With PET-OMat-S (machine-learned potential), we obtain for Bi1 Mg1 Tl1 (space group F4̄3m) a longitudinal speed of sound in a polycrystal of 2.299 km/s, a transverse speed of sound in a polycrystal of 1.116 km/s and an elastic Debye temperature of 118.8 K.
With HSE12s, we obtain for Hf1 In2 Sc4 Zr1 (space group I4/mmm) a longitudinal speed of sound in a polycrystal of 4.801 km/s, a transverse speed of sound in a polycrystal of 2.780 km/s and an elastic Debye temperature of 321.9 K.
Calculations on Be1 Mg1 Te4 Zn2 (space group P4̄2m) with DFT (PBEsol) yield a longitudinal speed of sound in a polycrystal of 3.911 km/s, a transverse speed of sound in a polycrystal of 2.076 km/s and an elastic Debye temperature of 228.4 K.
With PET-OMat-S (machine-learned potential), we obtain for BaSrRhNiO6 (space group F-43m) a longitudinal speed of sound in a polycrystal of 5.745 km/s, a transverse speed of sound in a polycrystal of 3.160 km/s and an elastic Debye temperature of 446.6 K.
Calculations on Ag1 Sn1 Y2 (space group Fm3̄m) with PET-OMat-S (machine-learned potential) yield a longitudinal speed of sound in a polycrystal of 3.657 km/s, a transverse speed of sound in a polycrystal of 1.712 km/s and an elastic Debye temperature of 195.6 K.
With DFT (PBEsol), we obtain for Al1 Nb2 Ru6 Ti3 (space group C2/m) a longitudinal speed of sound in a polycrystal of 6.564 km/s, a transverse speed of sound in a polycrystal of 3.550 km/s and an elastic Debye temperature of 484.5 K.
Calculations on Pt1 Sn1 Zn1 (space group F4̄3m) with PET-MAD-S 1.6 (machine-learned potential) yield a longitudinal speed of sound in a polycrystal of 3.311 km/s, a transverse speed of sound in a polycrystal of 1.084 km/s and an elastic Debye temperature of 136.3 K.
With PET-OMAD-S (machine-learned potential), we obtain for Hf1 In1 Ir1 Ru1 (space group F4̄3m) a longitudinal speed of sound in a polycrystal of 4.784 km/s, a transverse speed of sound in a polycrystal of 2.626 km/s and an elastic Debye temperature of 343.3 K.
With DFT (PBEsol), we obtain for Cd2 Co1 Ni1 (space group P4/mmm) a longitudinal speed of sound in a polycrystal of 4.349 km/s, a transverse speed of sound in a polycrystal of 2.073 km/s and an elastic Debye temperature of 285.1 K.
Calculations on Bi1 Cu1 Zn1 (space group F4̄3m) with PET-OMat-S (machine-learned potential) yield a longitudinal speed of sound in a polycrystal of 2.783 km/s, a transverse speed of sound in a polycrystal of 1.132 km/s and an elastic Debye temperature of 138.5 K.
With r2SCAN meta-GGA, we obtain for Al6 Sc1 Ti1 (space group Fm3̄m) a longitudinal speed of sound in a polycrystal of 8.009 km/s, a transverse speed of sound in a polycrystal of 4.901 km/s and an elastic Debye temperature of 636.4 K.
Calculations on Ge1 Zn2 (space group Fm3̄m) with PET-MAD-S 1.6 (machine-learned potential) yield a longitudinal speed of sound in a polycrystal of 4.008 km/s, a transverse speed of sound in a polycrystal of 1.967 km/s and an elastic Debye temperature of 252.0 K.
Calculations on Ba9 Se1 Te2 (space group C2/m) with r2SCAN meta-GGA yield a longitudinal speed of sound in a polycrystal of 2.239 km/s, a transverse speed of sound in a polycrystal of 1.098 km/s and an elastic Debye temperature of 95.07 K.
With DFT (PBEsol), we obtain for As3 Ga3 In1 N1 (space group Cm) a longitudinal speed of sound in a polycrystal of 4.654 km/s, a transverse speed of sound in a polycrystal of 2.526 km/s and an elastic Debye temperature of 305.7 K.
With MACE-MPA-0 (machine-learned potential), we obtain for Fe4 Nb1 Pd1 (space group F4̄3m) a longitudinal speed of sound in a polycrystal of 5.875 km/s, a transverse speed of sound in a polycrystal of 3.152 km/s and an elastic Debye temperature of 443.4 K.
With DFT (PBEsol), we obtain for Ba1 Ga2 In2 Mg4 Sr1 (space group Amm2) a longitudinal speed of sound in a polycrystal of 4.141 km/s, a transverse speed of sound in a polycrystal of 2.446 km/s and an elastic Debye temperature of 271.6 K.